Simulation summary

[PBEsol] monoclinic Ge9Si2C5 (Pm), pressure: 4 GPa: DOS near EF (about ±0.4 eV) = 0.255 states/eV per atom
[PBEsol] Si8CGe7 (Amm2): DOS near EF (about ±0.4 eV) = 0.080 states/eV per atom
[LDA] tetragonal Be12Pt (I4/mmm): DOS near EF (about ±0.4 eV) = 0.132 states/eV per atom
[PBE] α-Ta5Si3, under biaxial strain of -2% in the (110) plane: DOS near EF (about ±0.4 eV) = 0.366 states/eV per atom, strain energy per atom = 17.75 meV/atom, average in-plane normal stress (+ tensile, − compressive) = -9.135 GPa
[r²SCAN] monoclinic ordered CoGe0.25Si0.75 (P21), pressure: 10 GPa: DOS near EF (about ±0.4 eV) = 0.307 states/eV per atom
[PBE] orthorhombic FePtPdNi (Pmm2), under biaxial strain of +2.4% in the (001) plane: DOS near EF (about ±0.4 eV) = 0.989 states/eV per atom, near-EF spin polarization = -54.98 %, maximum local spin moment = 3.194 μB, strain energy per atom = 9.506 meV/atom, average in-plane normal stress (+ tensile, − compressive) = 4.569 GPa
[PBE] NbWTi2O8 (Imm2), +2% uniaxial strain along [010], other dimensions held: DOS near EF (about ±0.4 eV) = 0.596 states/eV per atom, strain energy per atom = 5.521 meV/atom, uniaxial stress (+ tensile, − compressive) = 8.087 GPa
[PBE] Pt5Ni3Ge2Si6 (Pm), +0.75% uniaxial strain along [100]: DOS near EF (about ±0.4 eV) = 0.305 states/eV per atom, strain energy per atom = 0.517 meV/atom, uniaxial stress (+ tensile, − compressive) = 1.417 GPa